Task: estimate the r2SCAN meta-GGA result for Zr₃Ni₃Sb₄ in I4̄3d.
Answer: E_form -0.72 eV atom⁻¹

Task: estimate the r2SCAN meta-GGA result for MgB₂C₂ in Pnnm.
Answer: E_form -0.22 eV atom⁻¹

Q: What does DFT (PBEsol) give for Ba6NiIn2 in P-62m?
A: The E_form is -0.15 eV atom⁻¹.

Task: estimate the r²SCAN+rVV10 result for Pb₂SnGeTe₄ in Cm.
Answer: E_form -0.30 eV atom⁻¹

Q: What does r2SCAN meta-GGA give for chalcopyrite GaAlP₂?
A: The E_form is -0.63 eV atom⁻¹.

Q: What does DFT (PBEsol) give for ZrMoC₂ in R3̄m?
A: The E_form is -0.55 eV atom⁻¹.

Task: estimate the r2SCAN meta-GGA result for Hg₃V₂O₆ in C2/m.
Answer: E_form -1.67 eV atom⁻¹

Q: What does rev-vdW-DF2 give for SiCF₈ in P4̄3m?
A: The E_form is -2.54 eV atom⁻¹.

Task: estimate the r2SCAN meta-GGA result for MgZnBe4N4 in P-3m1.
Answer: E_form -0.97 eV atom⁻¹

Q: What does r²SCAN+rVV10 give for Hg₃Cd₅As₄Br₄ in Pmm2?
A: The E_form is -0.43 eV atom⁻¹.

Q: What does r²SCAN+rVV10 give for OsTeSe in P2₁3?
A: The E_form is -0.20 eV atom⁻¹.

Q: What does rev-vdW-DF2 give for WMoSi₂P₆ in P3̄m1?
A: The E_form is -0.32 eV atom⁻¹.

Q: What does r²SCAN+rVV10 give for DySb₃Se₄S₂ in P2₁/m?
A: The E_form is -0.78 eV atom⁻¹.

Q: What does r²SCAN+U give for Ac₂Cu₂O₅ in Pbam?
A: The E_form is -2.45 eV atom⁻¹.

Task: estimate the r²SCAN+D4 result for Ti3B2C in Cmcm.
Answer: E_form -0.85 eV atom⁻¹

Task: estimate the r²SCAN+rVV10 result for Pb₄Te₂SeS in R3̄m.
Answer: E_form -0.56 eV atom⁻¹

Task: estimate the r2SCAN meta-GGA result for LaNiGe₂Si in I4mm.
Answer: E_form -0.64 eV atom⁻¹

Q: What does r2SCAN meta-GGA give for Mn₄Al₄Si₃ in I4/mmm?
A: The E_form is -0.25 eV atom⁻¹.

Q: What does r²SCAN+rVV10 give for Ag2MgGeTe4 in R-3m?
A: The E_form is -0.23 eV atom⁻¹.

Q: What does r²SCAN+U give for CaCoTi₂O₆ in P4₂/nmc?
A: The E_form is -2.97 eV atom⁻¹.

Task: estimate the r2SCAN meta-GGA result for Sc₃HfN₃ in I4̄3m.
Answer: E_form -1.84 eV atom⁻¹

Task: estimate the r²SCANh result for VO in P63/mmc.
Answer: E_form -2.50 eV atom⁻¹
Experiment gives VO (face-centred cubic, Fm-3m) a formation enthalpy of -431.8 kJ/mol (298 K).

Q: What does r²SCAN+rVV10 give for TlCu₃In₆SiTe₁₃ in R3?
A: The E_form is -0.31 eV atom⁻¹.

Q: What does r²SCAN+rVV10 give for Ti(TeO₃)₂ in P2₁?
A: The E_form is -1.86 eV atom⁻¹.